Computed values

Calculations on the Mn_Ga–P_N complex in wurtzite gallium(III) nitride (charge +1, spin 3/2, about Cs symmetry, nucleus: Ga with 4 N at 1.93 to 1.95 Å, 3.29 Å from the atom with the most spin, mean of 2 alike) with PBEsol on HSE06 geometries (remark: the isotropic part lacks core polarization) yield an A_iso(⁶⁹Ga) of 26.3 MHz and a b(⁶⁹Ga) (axial hf term, A∥ = a + 2b) of 1.79 MHz.